Computed values

Within DFT-PBEsol, Zn substituting for Ga in Sr5Ga2Bi (Fmmm) (1 in 8) (remark: doubtful: the average over energy may be far from the value at the Fermi level itself, and can even change the other way) is found to have a D(E) averaged from about 0.4 eV below to about 0.4 eV above EF of 0.837 states/eV per atom.
Within r2SCAN-L, Mo substituting for V in NbVP (P31m) (1 in 9) is found to have a D(E) averaged from about 0.4 eV below to about 0.4 eV above EF of 0.576 states/eV per atom.
Within hybrid DFT (HSE06), iron substituting for cobalt (next to 12 Co) in RuRh₂Co₂ (P3m1) (Fe doping level: 25%) (remark: doubtful: the cell isn't fully relaxed) is found to have a D(E) averaged from about 0.4 eV below to about 0.4 eV above EF of 0.584 states/eV per atom, a spin polarisation near the Fermi level of -1.85 %, a total spin magnetic moment of the cell of 13.09 μB and a largest on-site spin moment of 3.293 μB.
Within DFT-PBEsol, a neutral aluminum antisite on the zirconium site in Zr₂Ti₃Al (P-62c) (calculated in a cell of 36 atoms) is found to have a D(E) averaged from about 0.4 eV below to about 0.4 eV above EF of 1.207 states/eV per atom.
Within DFT-PBEsol, arsenic substituting for phosphorus (6-fold site) in TiCr₆P₄ (P-6m2) (As doping level: 25%) is found to have a D(E) averaged from about 0.4 eV below to about 0.4 eV above EF of 1.001 states/eV per atom, a spin polarisation near the Fermi level of 1.94 %, a total spin magnetic moment of the cell of 0.236 μB and a largest on-site spin moment of 0.282 μB.
Within SOGGA, CaAuZn₂ (P2₁/m) is found to have a D(E) averaged from about 0.4 eV below to about 0.4 eV above EF of 0.491 states/eV per atom.
A neutral indium antisite on the tellurium site (site 1 of 3) in In₈Te₃Se₂S₃ (Cm) (calculated in a cell of 48 atoms) was studied in MS1, where its D(E) averaged from about 0.4 eV below to about 0.4 eV above EF equals 0.323 states/eV per atom.
Pt substituting for Cu in Ag5Cu (P-3m1) (1 in 4) was studied in r2SCAN+rVV10, where its D(E) averaged from about 0.4 eV below to about 0.4 eV above EF equals 0.254 states/eV per atom.
Within vdW-DF-cx, Hf₃Co₇Ni₂ (C2/m) is found to have a D(E) averaged from about 0.4 eV below to about 0.4 eV above EF of 1.227 states/eV per atom, a spin polarisation near the Fermi level of -27.40 % and a largest on-site spin moment of 0.902 μB.
A neutral strontium antisite on the rhodium site (site 3 of 3) in Sr₂YRh₄Sb₃ (P-4m2) (calculated in a cell of 30 atoms) was studied in DFT (r2SCAN) (remark: doubtful: the average over energy may be far from the value at the Fermi level itself, and can even change the other way), where its D(E) averaged from about 0.4 eV below to about 0.4 eV above EF equals 0.551 states/eV per atom.
Within hybrid DFT (HSE06), V₈Co (I4/mmm) is found to have a D(E) averaged from about 0.4 eV below to about 0.4 eV above EF of 0.839 states/eV per atom.
Within DFT-PBEsol, a neutral indium self-interstitial in In₂GaTe₃ (P-3m1) (calculated in a cell of 24 atoms) is found to have a D(E) averaged from about 0.4 eV below to about 0.4 eV above EF of 0.430 states/eV per atom.
Within hybrid DFT (HSE06), a neutral rhodium vacancy (next to 3 Ga, 4 La and 3 Rh) in La₃Rh₄Ga₂ (C2/m) (calculated in a cell of 27 atoms) is found to have a D(E) averaged from about 0.4 eV below to about 0.4 eV above EF of 0.509 states/eV per atom.
MgAl₁₁N₈As₄ (P3m1) (dopants on mutually distant sites) was studied in r2SCAN+D3(BJ)-ATM, where its D(E) averaged from about 0.4 eV below to about 0.4 eV above EF equals 0.069 states/eV per atom and its E_int of the pair (< 0 for attraction) equals -0.051 eV.
A neutral palladium vacancy (7-fold site) in Pd₂Te₃ (P-3m1) (calculated in a cell of 30 atoms) was studied in TM, where its D(E) averaged from about 0.4 eV below to about 0.4 eV above EF equals 0.535 states/eV per atom.
Al substituting for Ga in Pt2NiGa (P4/mmm) (1 in 8) was studied in DFT-PBEsol, where its D(E) averaged from about 0.4 eV below to about 0.4 eV above EF equals 0.795 states/eV per atom, its spin polarisation near the Fermi level equals -12.51 % and its largest on-site spin moment equals 0.323 μB.
Within DFT-PBEsol, mercury substituting for gold in PdAu₂In (P4/mmm) (1/16 substitution) is found to have a D(E) averaged from about 0.4 eV below to about 0.4 eV above EF of 0.409 states/eV per atom.
Within DFT-PBEsol, Ti₅V₃C₂N₂ (Cm) is found to have a D(E) averaged from about 0.4 eV below to about 0.4 eV above EF of 0.573 states/eV per atom.
Within DFT (r2SCAN), YPd₄Al₃ (R-3m) is found to have a D(E) averaged from about 0.4 eV below to about 0.4 eV above EF of 0.384 states/eV per atom.
Within DFT-PBEsol, calcium substituting for strontium in SrAuAg (Pnma) (1/8 substitution) is found to have a D(E) averaged from about 0.4 eV below to about 0.4 eV above EF of 0.346 states/eV per atom.
Within hybrid DFT (HSE06), L12 Pt₃In (Pm-3m) is found to have a D(E) averaged from about 0.4 eV below to about 0.4 eV above EF of 0.572 states/eV per atom.
Cr₄Fe (I4/m) was studied in DFT-PBEsol, where its D(E) averaged from about 0.4 eV below to about 0.4 eV above EF equals 1.175 states/eV per atom, its spin polarisation near the Fermi level equals 19.44 % and its largest on-site spin moment equals 1.195 μB.
Within HSE06+D3(BJ), antimony substituting for sulfur (next to 3 Nb) in NbPtS₄ (P-3m1) (1/16 substitution) is found to have a D(E) averaged from about 0.4 eV below to about 0.4 eV above EF of 0.269 states/eV per atom.
Pt substituting for Au (5-fold site) in BaAu2GaAl (Cmme) (1 in 12) was studied in DFT-PBEsol, where its D(E) averaged from about 0.4 eV below to about 0.4 eV above EF equals 0.560 states/eV per atom.